an isolated pair of neutral Ne and W atoms, lowest electronic state found, head-on collision, by centre-of-mass energy / scalar-relativistic LDA (remark: not checked against measurements; lacks spin-orbit coupling, which matters here) / minimum internuclear distance at a collision energy of 1 eV: 2.016 Å / minimum internuclear distance at a collision energy of 3 eV: 1.698 Å / minimum internuclear distance at a collision energy of 10 eV: 1.444 Å / minimum internuclear distance at a collision energy of 30 eV: 1.207 Å / minimum internuclear distance at a collision energy of 100 eV: 0.936 Å / minimum internuclear distance at a collision energy of 300 eV: 0.716 Å
Ru (P6$_{3}$/mmc), [1-210]-oriented step edge, as found on vicinal surfaces inclined toward (10-10), on the (10-11) face, monolayer-high step on the unreconstructed (40-43) vicinal surface, 18.2 Å wide terraces with closely spaced top two planes, edge termination second lowest in PBEsol energy, with 6-fold coordinated Ru as its least coordinated atom / LDA on rescaled PBEsol geometries (remark: such dipoles came out smaller than the few measured ones) / step-edge dipole p$_{step}$ per unit cell along the step (positive if the work function drops): 0.295 D
amorphous In-Ga oxide (In:Ga = 1:2), In atom (neighbours O at 2.06, 2.10, 2.14, 2.15 and 2.16 Å; nearest metal Ga at 3.13 Å; 3.86 Å from the defect) at an O vacancy (charge +1; the missing O was bonded to 1 In and 2 Ga; nearest metals In at 2.1 Å, Ga at 2.3 Å, Ga at 2.4 Å, In at 3.1 Å and Ga at 3.5 Å) / r²SCAN (remark: not checked against measurements; a learned potential made the glass; this method's Ga and In couplings were 30 to 70% too small in two measured radicals; the isotropic part lacks core polarization; this form is never the stable one in HSE06) / ¹¹⁵In hyperfine tensor average (A$_{xx}$ + A$_{yy}$ + A$_{zz}$)/3: 73.5 MHz / weakest principal hyperfine coupling to the indium-115 nucleus: 72.8 MHz / middle eigenvalue of the In-115 hyperfine matrix (ordered by magnitude): 73.2 MHz / strongest principal hyperfine coupling to the indium-115 nucleus: 74.5 MHz
SiMe3(NMe2) adsorbed on bare wurtzite ZnO(10-10), adsorbed as the whole molecule, 0.75 per square nanometre / r2SCAN+rVV10 / deformation energy of the surface: 0.37 eV / adsorbate deformation energy: 0.27 eV / ΔE$_{int}$ of the deformed adsorbate and slab: -2.32 eV / E$_{c}$^nl contribution to E$_{ads}$: -0.54 eV
(301) boundary between twin-related grains of MnP-type NiSi / r2SCAN + Landauer transport (remark: this method missed its lab check on pure metals' clean boundaries; may not be converged) / AR: 1.21 fΩ m² / mean reflection coefficient for electrons: 44.1 % / ballistic Landauer conductance per unit area: 0.3636 ×10¹⁵ S/m²
substitutional F at the O site in a-InGaZnO with In:Ga:Zn = 2:1:1, O site, pre-defect bonds 1.83/1.84 Å to Ga and 2.03 Å to Zn, E$_{F}$ = E$_{C}$, vs. ½F$_{2}$ and ½O$_{2}$ / r²SCAN (remark: a learned potential made the glass; not checked against measurements; one site in one model; includes a lasting rearrangement of the glass) / formation energy of the defect in the -1 charge state: 0.78 eV
the aqueous cleavage of the Si-N bond of Si(NH2)3-NHSiH3 (a cluster model of silicon nitride) by HF, 3 further explicit waters, etchant at 1 mol/L, associative path / ωB97M-V/SMD//B3LYP-D4 (remark: this method missed its lab check) / E$_{el}$(reactant complex) − E$_{el}$(separated reactants): -64.2 kJ mol⁻¹ / ΔE‡_el (separated reactants → TS1, Si-F bond formation): -58.9 kJ mol⁻¹ / electronic energy of formation of the first intermediate (adduct) from the isolated reactants: -117.5 kJ mol⁻¹ / electronic energy of the second transition state (hydrogen transfer) with respect to the isolated reactants: -55.9 kJ mol⁻¹ / INT2 (adduct) electronic energy relative to infinitely separated reactants: -57.1 kJ mol⁻¹ / electronic energy ΔE of the third TS (transfer of H) measured from the isolated reactants: -49.7 kJ mol⁻¹
loss of the cyclic CCHCHCHCHCH ligand from adsorbed Mo(cyclo-CCHCHCHCHCH) to the Mo(110) surface, leaving Mo* / harmonic transition-state theory on optB88-vdW//rev-vdW-DF2 (remark: the same calculation in rev-vdW-DF2 missed its lab check on barriers) / log10 of the rate constant of the forward reaction in s⁻¹ at 200 °C: 7.5 / log10 of the rate constant of the forward reaction in s⁻¹ at 300 °C: 8.4 / log10 of the rate constant of the forward reaction in s⁻¹ at 400 °C: 9.1 / log10 of the reverse rate constant in s⁻¹ at 300 °C, per site at unit coverages: 13.0
4-cation-layer unsupported (101) slab of anatase TiO$_{2}$ (space group I41/amd), 2×1 lateral supercell (A = 39 Å²), top and bottom surfaces each carrying 5 H$_{2}$O / r2SCAN+rVV10 (remark: not checked against measurements; some molecules are loosely bound and turn easily; sensitive to the arrangement of H) / vacuum-level difference ΔE$_{vac}$ between the two sides (absolute value): 0.02 eV / Δ(E$_{vac}$ − E$_{VBM}$) relative to the bare film (bulk VBM, mean of the two faces): -0.79 eV
InGaZnO$_{4}$ in the amorphous phase, In atom (bonded to 6 O; 3.32 Å from the defect) at an O vacancy (charge 0; the missing O was bonded to 1 In, 1 Ga and 2 Zn; nearest metals In at 1.7 Å, Zn at 1.9 Å, Zn at 2.1 Å, Ga at 2.6 Å and In at 3.3 Å) / r²SCAN (remark: not checked against measurements; a learned potential made the glass; with the core hole its sign may differ) / In 1s BE shift (initial state only) vs. mean In BE of the defect-free film: -0.23 eV / initial-state In 1s core-level shift (CLS) from the same atom's binding energy in the pristine structure: 0.03 eV
fluorinated rutile SnO2(110), with 4.7 terminal F and 4.7 bridging F per nm², after adsorbing 3.1 HF per nm², removal of one surface atom as H2O(g), 1.29 nm² cell / HSE06//r2SCAN+rVV10 (remark: not checked against measurements; a rebuilt layer, which a real surface needn't reach; an upper bound; sensitive to the slab's thickness) / energy cost of removal at the easiest site found, with any ligands abstracted from the surface: 1.99 eV
an intermediate of the gas-phase ligand exchange Ru(EtCp)2 + AlCl3 → Ru(EtCp)Cl + Al(EtCp)Cl2, singlet, with both the old and the new bonds / PBE0-D3(BJ)//ωB97X-D3(BJ) (remark: not checked against measurements) / relative enthalpy at 298 K (vs. separated reactants): 32.7 kJ mol⁻¹
model Ru native oxide: disordered RuO$_{2}$ overlayer on Ru(0001), 3.8 OH per nm², reaction BuSH → SBu* + H* (by S-H scission; BuSH = butanethiol), 1.57 nm² surface unit cell / optB88-vdW//r2SCAN+rVV10 (remark: r2SCAN+rVV10 missed its lab check on barriers; its electronic state is in doubt; one patch of a glass that a learned potential made) / activation barrier from the adsorbed state: 0.36 eV / TS energy relative to separated reactants: -1.30 eV
the reaction HCN* → CN* + H* on Al/Ni-terminated NiAl(110) / rev-vdW-DF2 (remark: not checked against measurements) / energy change of the surface reaction, each species adsorbed on its own: -0.02 eV
amorphous In-Ga-Zn-O (In:Ga:Zn = 4:2:3), O atom (bonded to 2 In and 2 Zn at 1.90 to 2.35 Å), pristine, quenched model 5 / HSE06 on r2SCAN geometries (remark: such values missed their lab check; a learned potential made the glass) / ¹⁷O NMR quadrupolar coupling parameter C_Q: 1.19 MHz
AlN, N-on-Al antisite, charge +1, spin 1/2, about Cs symmetry, nucleus: N with 1 N at 1.44 Å and 3 Al at 1.98 to 2.11 Å, 1.44 Å from the atom with the most spin / PBEsol on HSE06 geometries / isotropic part of the nitrogen-14 hyperfine tensor: 0.01 MHz / dipolar hyperfine coupling T of ¹⁴N (A∥ = A$_{iso}$ + 2T): 3.64 MHz / ¹⁴N nuclear quadrupole coupling constant: 5.56 MHz / spin density integrated over the atom's Voronoi cell: 0.066 electrons
gas-phase dissociative electron attachment e⁻ + WF5(OtBu) → WF5⁻ + OtBu / r2SCAN-D4//ωB97X-D3(BJ) (remark: not checked against measurements) / 0 K thermochemical threshold energy: 2.16 eV
N2O adsorbed on bare Ti(0001), coverage 0.84 per nm², intact / vdW-DF2 (remark: at best metastable, as a reacted form is lower in r2SCAN+rVV10) / minimum N-Ti distance between adsorbate N and surface Ti: 1.99 Å
elementary step IrH* → Ir* + H* on the Si-terminated (011) facet of IrSi (indexed in the cell with b < a < c) / rev-vdW-DF2 (remark: this method puts whole depositions too far uphill) / energy change of the surface reaction, each species adsorbed on its own: 0.23 eV
amorphous Ta$_{2}$O$_{5}$ surface with an OH density of 4.7 nm⁻², MoO2Cl2 adsorbed on a full inhibitor layer of butanethiol (bound by BuSH + OH* → C4H9S* + H2O; 3.1 per nm²), less one molecule per cell,, 1.27 nm² surface unit cell / transition-state theory on r2SCAN+rVV10 (remark: not checked against measurements; one patch of a glass that a learned potential made; the slab has a lower form; with estimated vibrations) / Arrhenius activation energy E$_{a}$,des for desorption of the intact molecule, T = 400 °C: 0.99 eV / log10(ν$_{des}$ / s⁻¹) for desorption of the intact molecule at 400 °C: 17.6 / log10 of the rate coefficient for molecular desorption in s⁻¹ at 250 °C: 8.0 / log10 of the rate coefficient for molecular desorption in s⁻¹ at 400 °C: 10.2 / log10 of the rate coefficient for molecular desorption in s⁻¹ at 550 °C: 11.5
rearranged form of amorphous SiO2 with F, one impact of a neutral 5 eV H atom, target at 0 K, bombarded at normal incidence, line of incidence 0.56 Å from F (1.4 Å below the surface) and 0.92 Å from Si (2.3 Å below), depth zero at the highest host atom, negative on the vacuum side / r2SCAN molecular dynamics (remark: one trajectory, not a mean; a learned potential made the glass) / potential energy gain after 13 fs: 0.65 eV / potential energy gain after 15.3 fs: 0.30 eV / potential energy gain after 22 fs: 0.40 eV / potential energy gain after 29.2 fs: 1.05 eV / potential energy gain after 37.5 fs: 3.64 eV / potential energy gain after 46.2 fs: 0.51 eV
zinc-blende GaAs (F-43m), P on As's site next to a vacancy of As, in the lowest form on its migration path / r²SCAN (remark: this method missed its lab check) / minimum principal component of the elastic dipole tensor, charge state -1, Fermi level at the valence band maximum (positive for expansion): -18.6 eV / middle eigenvalue of the elastic dipole tensor, charge state -1, E$_{F}$ at the valence band maximum (positive for lattice expansion): -18.4 eV / P$_{1}$ in the -1 charge state for E$_{F}$ = E$_{v}$ (elastic dipole principal values ordered P$_{1}$ ≥ P$_{2}$ ≥ P$_{3}$, positive for dilatation of the crystal): -4.2 eV
gas-phase reaction AlH2(EtCp) → AlH2(cyclo[C(CH2)CHCHCHCH]) + CH3 / r2SCAN-D4//PBE0-D3(BJ) (remark: not checked against measurements) / enthalpy change for the reaction at 298 K: 281.7 kJ mol⁻¹
Al(NMe2)3 adsorbed on bare RuAl(110), adsorbed as the whole molecule, 1.00 per square nanometre / rev-vdW-DF2 / minimum Al-Ru distance between adsorbate Al and surface Ru: 2.66 Å
aqueous reaction SiF$_{3}$-N(SiH$_{3}$)$_{2}$ + H$_{3}$PO$_{4}$ + H$_{3}$O⁺ (Si–N cleavage, silicon nitride cluster model), 1 M pre-complexed etchant, +3 explicit H2O, associative route / PBE0-D3(BJ)/SMD//B3LYP-D4 (remark: this method missed its lab check) / relative free energy of the product complex (PC) at 25 °C, with the sum of the isolated reactants set to zero: -4.8 kJ mol⁻¹
O$_{3}$ adsorbed on a bare GaN(10-10) slab, coverage 1.01 per nm², reacted: split into O2 (on Ga) and O (on N), 1 O-O bond opened / RPBE-D3//r2SCAN+rVV10 (remark: not checked against measurements; other products may be lower) / adsorption energy with surface reaction, referenced to the gas-phase molecule (exothermic negative): -2.60 eV
rutile MgF$_{2}$ (P4$_{2}$/mnm), P-for-F substitution / DD-RSH-CAM / P–Mg nearest-neighbour bond length for charge -2: 2.31 Å / phosphorus displacement from the lattice site in the -2 charge state: 1.02 Å
amorphous In-Ga-Zn-O (In:Ga:Zn = 1:2:1), O atom (bonded to 2 In and 2 Ga; 3.92 Å from the defect) at an O vacancy (charge 0; the missing O was bonded to 1 In and 2 Ga; nearest metals In at 1.6 Å, Ga at 1.7 Å, Ga at 2.1 Å, Ga at 3.5 Å and Ga at 3.7 Å) / LAK on r2SCAN geometries (remark: such values missed their lab check; a learned potential made the glass) / ¹⁷O NMR quadrupolar coupling parameter C_Q: -1.75 MHz
3C-SiC (F-43m) with Sn on 6.25% of the Si sites (3.0×10²¹ cm⁻³), periodic array of neutral dopants, at the undoped r2SCAN lattice, no spin-orbit coupling / LAK on r2SCAN geometries (remark: not checked against measurements) / energy shift of the top of the valence band on doping, with the cores of the host atoms lined up: 0.036 eV / Bloch spectral weight of the VB edge: 90 % / Sn-projected weight of the valence-band edge: 5.5 % / CBM energy of the doped crystal relative to the pristine CBM, after alignment at the host cores: 0.001 eV / retained spectral weight at the conduction band minimum (CBM): 96 % / proportion of the CBM wavefunction residing on Sn: 8.3 %
ZrO$_{2}$:Mg,Ta (3.12 and 6.25 cat%, respectively) in the monoclinic P21/c phase, stress-free, Zr$_{29}$Ta$_{2}$MgO$_{64}$ SQS supercell, one configuration / GGA-PBEsol (remark: not checked against measurements) / ε$_{∞}$ (mean): 5.31
Mo/N-terminated β-Mo$_{2}$N(001) with adsorbed C$_{6}$H$_{6}$ / detailed balance with unit sticking on optB88-vdW//rev-vdW-DF2 (remark: the same calculation in rev-vdW-DF2 missed its lab check on binding energies) / log10(k$_{d}$/s⁻¹) for desorption at 200 °C: -9.5 / log10(k$_{d}$/s⁻¹) for desorption at 300 °C: -4.8 / log10(k$_{d}$/s⁻¹) for desorption at 400 °C: -1.6
lanthanum-doped GaN, hexagonal BN-like polymorph with planarity enforced, 33.3% cation-site doping, stress-free, Ga$_{32}$La$_{16}$N$_{48}$ SQS supercell, one configuration / HSE06 on r2SCAN+rVV10 geometries (remark: not checked against measurements) / VBM relative to wurtzite, aligned at the anions: 0.21 eV / CBM offset from the wurtzite phase with alignment at the anions: -0.07 eV